needle-like HfSe3Sr [Pnma]
functional: r²SCAN+rVV10
Sr-site Vzz: 1.19 ×10²¹ V/m²
η of the EFG at Sr: 0.35
unsigned quadrupole coupling constant (QCC) of Sr: 8.76 MHz
maximum strontium nuclear quadrupole resonance (NQR) frequency: 1.45 MHz
Hf-site Vzz: -9.65 ×10²¹ V/m²
η of the EFG at Hf: 0.45

FeRhIr [P3m1]
functional: r²SCAN
mean Fe Bader volume: 10.4 Å³
mean Rh Bader volume: 14.5 Å³
mean Ir Bader volume: 15.7 Å³

Ge2Ni6P [P-62m]
functional: r²SCAN
modulus of rigidity: 65.7 GPa
modulus of elasticity: 177 GPa
negative ratio of transverse to axial strain: 0.35
crystal density: 8.50 g/cm^3
K: 192 GPa
universal anisotropy index A^U: 1.1

Sc10Bi3Te3 [P-62m]
functional: r²SCAN
average volume per atom: 23.5 Å³/atom

In4La3Si [I4/mcm]
functional: r²SCAN
width of the hyperbolic frequency range: 0.00 eV
absorptive part ε2 of the interband dielectric function averaged from 800 to 2500 nm: 41

BeCsTe3Y [Cmcm]
functional: r²SCAN+rVV10
shortest Be–Te distance: 2.47 Å
shortest Y–Te distance: 3.02 Å
shortest Cs–Te distance: 3.80 Å

NRe2Zr4 [Fd-3m]
functional: r²SCAN
interband imaginary permittivity ε″ at 3 eV: 20
interband imaginary permittivity ε″ at 5 eV: 11

CaMo6Te6 [P-6]
functional: r²SCAN+rVV10
n(Mo 4d) per atom summed over filled states: 5.2
occupied Mo 4d band centre relative to EF: -3.09 eV
n(Te 5s) per atom summed over filled states: 1.8
occupied Te 5s band centre relative to EF: -12.03 eV
n(Te 5p) per atom summed over filled states: 4.4
occupied Te 5p band centre relative to EF: -3.57 eV

Mn5S8 [C2/m]
functional: r²SCAN
normalized volume derivative of the magnetic moment, (V/M)(dM/dV): 0.38
K: 37.8 GPa

CrPRu [Pnma]
functional: r²SCAN
magnetic moment per atom: 0.00 μB/atom

Cs2Pu2HfSe6 [C2/m]
functional: r²SCAN+rVV10
n(Cs 5p) per atom summed over filled states: 6.0
barycentre of the filled part of the Cs 5p band referenced to the valence band edge Ev: -9.30 eV
n(Pu 6d) per atom summed over filled states: 2.0
n(Pu 5f) per atom summed over filled states: 5.3
barycentre of the filled part of the Pu 5f band referenced to the valence band edge Ev: -0.85 eV
n(Hf 5d) per atom summed over filled states: 2.5

AlBiHf2Pd2 [I-42d]
functional: r²SCAN
Hf-site Vzz: 11.0 ×10²¹ V/m²
η of the EFG at Hf: 0.96
unsigned quadrupole coupling constant (QCC) of Hf: 899 MHz
maximum hafnium nuclear quadrupole resonance (NQR) frequency: 174 MHz
Al-site Vzz: -0.34 ×10²¹ V/m²
η of the EFG at Al: 0.00

ZnGa2TeO6 [C2/c]
functional: r²SCAN
C44: 59.4 GPa
C55: 50.5 GPa
C66: 39.3 GPa
C15: -3.2 GPa
C25: 17.2 GPa
C35: 11.2 GPa

double perovskite Cl6Cs2FeNa
functional: r²SCAN+U+rVV10
mean net atomic charge of Cs from Bader analysis: 0.87 e
mean net atomic charge of Na from Bader analysis: 0.88 e
mean net atomic charge of Fe from Bader analysis: 1.71 e
mean net atomic charge of Cl from Bader analysis: -0.72 e

AgO4Se [C2/c]
functional: HSE
maximum magnitude of the atomic-sphere moment μ(Ag): 0.55 μ_B
maximum magnitude of the atomic-sphere moment μ(O): 0.11 μ_B

Br6LiPtRb [P312]
functional: r²SCAN+rVV10 shifted to the HSE06 gap
long-wavelength limit of the optical refractive index n∞: 2.01
electronic part of the relative permittivity (εel): 4.04
n(589 nm): 2.17
double refraction at long wavelengths: 0.062
birefringence value (Δn) at λ = 589 nm: 0.107
Abbe number: 6.2